Calculations on Sr2NiPt3Sb4 (space group P-4m2) with DFT-r2SCAN yield an interband ε2 (3 eV) of 8.4 and an interband ε2 (5 eV) of 7.7.

Calculations on La3IrPd (space group C2/m) with DFT-r2SCAN yield an interband ε2 (3 eV) of 11 and an interband ε2 (5 eV) of 7.8.

Calculations on Sc3Pd2Zn (space group P4/mmm) with DFT-r2SCAN yield an interband ε2 (3 eV) of 6.9 and an interband ε2 (5 eV) of 13.

Calculations on YFe4Ga (space group F-43m) with DFT-r2SCAN yield an interband ε2 (3 eV) of 13 and an interband ε2 (5 eV) of 10.

With DFT-r2SCAN, we obtain for Pt2B (space group P21/c) an interband ε2 (0.5 eV) of 53, an interband ε2 (0.75 eV) of 37, an interband ε2 (1 eV) of 31, an interband ε2 (1.25 eV) of 30, an interband ε2 (1.5 eV) of 23 and an interband ε2 (2 eV) of 18.

With r2SCAN+rVV10, we obtain for β-polonium an interband ε2 (0.5 eV) of 11, an interband ε2 (0.75 eV) of 2.8, an interband ε2 (1 eV) of 1.2, an interband ε2 (1.25 eV) of 0.59, an interband ε2 (1.5 eV) of 0.35 and an interband ε2 (2 eV) of 0.15.

Calculations on gallium (space group Cmce) with DFT-r2SCAN yield an interband ε2 (0.5 eV) of 45, an interband ε2 (0.75 eV) of 36, an interband ε2 (1 eV) of 34, an interband ε2 (1.25 eV) of 35, an interband ε2 (1.5 eV) of 35 and an interband ε2 (2 eV) of 33.

Calculations on Ca4Au (space group Pm-3m) with DFT-r2SCAN yield an interband ε2 (0.5 eV) of 37, an interband ε2 (0.75 eV) of 34, an interband ε2 (1 eV) of 27, an interband ε2 (1.25 eV) of 21, an interband ε2 (1.5 eV) of 17 and an interband ε2 (2 eV) of 6.8.

Calculations on Ni6Cu5Ge (space group Immm) with DFT-r2SCAN yield an interband ε2 (0.5 eV) of 53, an interband ε2 (0.75 eV) of 38, an interband ε2 (1 eV) of 32, an interband ε2 (1.25 eV) of 32, an interband ε2 (1.5 eV) of 28 and an interband ε2 (2 eV) of 18.

Calculations on MgNi2Ga2 (space group P4/mbm) with DFT-r2SCAN yield an interband ε2 (0.5 eV) of 42, an interband ε2 (0.75 eV) of 59, an interband ε2 (1 eV) of 35, an interband ε2 (1.25 eV) of 23, an interband ε2 (1.5 eV) of 20 and an interband ε2 (2 eV) of 18.

With DFT-r2SCAN, we obtain for Ag3Au4Ga2 (space group C2/m) an interband ε2 (0.5 eV) of 75, an interband ε2 (0.75 eV) of 60, an interband ε2 (1 eV) of 40, an interband ε2 (1.25 eV) of 32, an interband ε2 (1.5 eV) of 22 and an interband ε2 (2 eV) of 9.2.

With r2SCAN+rVV10, we obtain for GeSbS (space group C2/m) an interband ε2 (0.5 eV) of 12, an interband ε2 (0.75 eV) of 5.1, an interband ε2 (1 eV) of 3.6, an interband ε2 (1.25 eV) of 3.5, an interband ε2 (1.5 eV) of 3.5 and an interband ε2 (2 eV) of 5.1.

With DFT-r2SCAN, we obtain for NbW (space group P4/nmm) an interband ε2 (0.5 eV) of 69, an interband ε2 (0.75 eV) of 40, an interband ε2 (1 eV) of 25, an interband ε2 (1.25 eV) of 22, an interband ε2 (1.5 eV) of 25 and an interband ε2 (2 eV) of 23.

With r2SCAN+rVV10, we obtain for Ba2Ag3ZnBi4 (space group P-4m2) an interband ε2 (0.5 eV) of 35, an interband ε2 (0.75 eV) of 19, an interband ε2 (1 eV) of 14, an interband ε2 (1.25 eV) of 9.7, an interband ε2 (1.5 eV) of 10 and an interband ε2 (2 eV) of 17.

Calculations on Sr3Pt3Zn8 (space group Immm) with DFT-r2SCAN yield an interband ε2 (3 eV) of 7.9 and an interband ε2 (5 eV) of 4.4.

With DFT-r2SCAN, we obtain for Sc3PtC (space group Imma) an interband ε2 (0.5 eV) of 50, an interband ε2 (0.75 eV) of 39, an interband ε2 (1 eV) of 26, an interband ε2 (1.25 eV) of 14, an interband ε2 (1.5 eV) of 9.5 and an interband ε2 (2 eV) of 12.